First-principles data

Zr(NEtMe)4 adsorbed on hydroxylated wurtzite ZnO(0001), with 5.6 bridging OH per nm², molecular adsorption, coverage 0.69 nm⁻² by HSE06-D3//r2SCAN+rVV10 (remark: not checked against measurements; partly dissociated, with a bond stretched by over 18%; the slab has an unscreened polarization field; a bond of the surface opens) => adsorption energy (negative if bound) -2.83 eV
MeOH adsorbed on GaN(0001), with three F for every four top Ga atoms, molecular adsorption, coverage 0.95 nm⁻² by r2SCAN+rVV10 (remark: not checked against measurements; the slab has an unscreened polarization field; a bond of the surface opens) => adsorption energy (negative if bound) -1.98 eV
Mo((CH3)3CN)2(N(CH3)2)2 adsorbed on Si-terminated tetragonal MoSi2(112) precovered with 4.8 H per nm², slab cell with a surface area of 1.65 nm² by RPBE//rev-vdW-DF2 (remark: the same calculation in rev-vdW-DF2 missed its lab check on clean surfaces) => adsorption energy (negative if bound) 0.41 eV, change in adsorption energy from the clean surface (positive if weaker) 0.47 eV
atomic F adsorbed on Al-terminated γ-TiAl(110) precovered with 17.5 Al per nm², slab cell with a surface area of 1.37 nm² by RPBE//rev-vdW-DF2 (remark: the same calculation in rev-vdW-DF2 missed its lab check on clean surfaces) => adsorption energy (negative if bound) -5.14 eV, change in adsorption energy from the clean surface (positive if weaker) -0.28 eV
XeF₂ on C-type (bixbyite) In₂O₃(111) after fluorination to 3.4 bridging F per square nanometre, molecular adsorption, coverage 0.56 nm⁻² by r2SCAN+rVV10 (remark: not checked against measurements; at best metastable, as a reacted form is lower in r2SCAN+rVV10) => adsorption energy (negative if bound) -0.87 eV
Co(iPr-dad)2 adsorbed on Co/Si-terminated CoSi(100) precovered with 15.4 Si per nm², 1.56 nm² cell, iPr-dad: 1,4-diisopropyl-1,4-diazabutadiene by RPBE//rev-vdW-DF2 (remark: the same calculation in rev-vdW-DF2 missed its lab check on clean surfaces; the surface itself rearranges; an adsorbed state may be short-lived; the layer is metastable) => adsorption energy (negative if bound) 0.09 eV
H₂ on Al/Co-terminated CoAl(110) in the presence of preadsorbed chlorine (7.7 × 10¹⁴ atoms/cm²), slab cell with a surface area of 0.91 nm² by rev-vdW-DF2 (remark: this method missed its lab check on clean surfaces; it may split as it lands) => adsorption energy (negative if bound) -0.07 eV
CoI2 adsorbed on Co/Si-terminated CoSi2(110) by rev-vdW-DF2 (remark: this method missed its lab check) => adsorption energy (negative if bound) -4.04 eV, formation energy (against Co(s), HI(g) and H2(g)) -2.96 eV
MoH2Cp2 adsorbed on Mo(321) precovered with 10.8 O per nm², slab cell with a surface area of 1.67 nm² by RPBE//rev-vdW-DF2 (remark: the same calculation in rev-vdW-DF2 missed its lab check on clean surfaces; an adsorbate's ring lies on the surface, and has nearly left its metal; an adsorbed state may be short-lived; it may split as it lands) => adsorption energy (negative if bound) 1.12 eV, change in adsorption energy from the clean surface (positive if weaker) 3.33 eV
N2O adsorbed on α-cristobalite SiO2(101) with 4.9 F per nm², coverage 0.61 per nm², intact by r2SCAN+rVV10 (remark: not checked against measurements) => adsorption energy (negative if bound) -0.24 eV
Si(OEt)4 adsorbed on θ-TaN(0001), with a full layer of NH in the places of the next N, molecular adsorption, coverage 1.12 nm⁻² by vdW-DF2 (remark: not checked against measurements; an idealized termination) => adsorption energy (negative if bound) -0.87 eV
Cu(hfac)2 adsorbed on Al/Cu-terminated θ-CuAl2(101), hfac: hexafluoroacetylacetonate by optB88-vdW//rev-vdW-DF2 (remark: the same calculation in rev-vdW-DF2 missed its lab check; a bond is so stretched that an adsorbate may be little more than its pieces; some starts fell apart, so it may be short-lived) => adsorption energy (negative if bound) -4.20 eV, formation energy (against Cu(s), H2O(g), CH4(g), HF(g) and H2(g)) 15.74 eV
SiH2(NHtBu)2 adsorbed on 4H-SiC(0001), with one H on each top Si atom, molecular adsorption, coverage 0.64 nm⁻² by HSE06-D3//r2SCAN+rVV10 (remark: not checked against measurements) => adsorption energy (negative if bound) -0.66 eV
Ni(CH2CHCH2)2 adsorbed on Ni-terminated δ-Ni2Si(100) (axes b < a < c) precovered with 6.7 CH3 per nm², 1.05 nm² cell by rev-vdW-DF2 (remark: this method missed its lab check on clean surfaces) => adsorption energy (negative if bound) -0.49 eV
SiMe2(NMe2)2 adsorbed on amorphous HfO2 with 6.7 F per nm², molecular adsorption, coverage 0.84 nm⁻² by RPBE-D3//r2SCAN+rVV10 (remark: not checked against measurements; one small patch, and a learned potential made the glass; the surface is metastable, as it has a lower form) => adsorption energy (negative if bound) -1.63 eV
atomic I on CO-precovered (8.6 nm⁻²) Ni/Si-terminated NiSi(111), slab cell with a surface area of 1.16 nm² by optB88-vdW//rev-vdW-DF2 (remark: the same calculation in rev-vdW-DF2 missed its lab check on clean surfaces; the surface itself rearranges; the layer rearranges into a higher form than its reference, and a lower one may exist) => adsorption energy (negative if bound) -2.29 eV, change in adsorption energy from the clean surface (positive if weaker) 0.51 eV